Calculated properties

GGA-PBE run on tetragonal CrPdPt (space group P4mm) finished: crystallographic density D_x = 13.41 g/cm³, energy relative to competing phases = -2 meV per atom, crystal binding energy relative to isolated atoms = 4.68 eV per atom, density of states at the Fermi energy = 0.95 per eV per atom
r²SCAN run on BaPtCl4 (space group P42/mmc) finished: crystallographic density D_x = 4.09 g/cm³, crystal binding energy relative to isolated atoms = 3.89 eV per atom
r²SCAN run on BaMn(SO4)2 (space group P321) finished: crystallographic density D_x = 3.70 g/cm³, energy relative to competing phases = 17 meV per atom, crystal binding energy relative to isolated atoms = 4.90 eV per atom
r²SCAN run on Ra2NiTeO6 (space group Fm-3m) finished: crystallographic density D_x = 8.71 g/cm³, crystal binding energy relative to isolated atoms = 4.68 eV per atom
r2SCAN+rVV10 run on tetragonal TlAgTe2 (space group I-42d), spin polarization neglected finished: crystallographic density D_x = 6.82 g/cm³, crystal binding energy relative to isolated atoms = 2.75 eV per atom, density of states at the Fermi energy = 0.01 per eV per atom
r2SCAN+rVV10 run on monoclinic Mg3Br4Cl2 (space group C2/m) finished: crystallographic density D_x = 3.39 g/cm³
GGA-PBE run on cubic Ba3BiI3 (space group Pm-3m) finished: crystallographic density D_x = 4.67 g/cm³, crystal binding energy relative to isolated atoms = 3.29 eV per atom
GGA-PBE run on cubic Ba2CaSeO6 (space group Fm-3m) finished: crystallographic density D_x = 5.73 g/cm³, energy relative to competing phases = -24 meV per atom, crystal binding energy relative to isolated atoms = 4.84 eV per atom
r2SCAN+rVV10 run on hexagonal Ba3SnSe3Cl2 (space group P63/mcm) finished: crystallographic density D_x = 5.27 g/cm³, energy relative to competing phases = 63 meV per atom, crystal binding energy relative to isolated atoms = 4.45 eV per atom
r2SCAN+rVV10 run on monoclinic Tl2HgSe2 (space group C2/m) finished: crystallographic density D_x = 8.21 g/cm³, energy relative to competing phases = 72 meV per atom, crystal binding energy relative to isolated atoms = 2.47 eV per atom
r2SCAN+U run on rhombohedral CeMgF6 (space group R-3) finished: crystallographic density D_x = 3.67 g/cm³
r2SCAN+U run on La2CuCoO6 (space group R-3) finished: crystallographic density D_x = 7.08 g/cm³, energy relative to competing phases = 3 meV per atom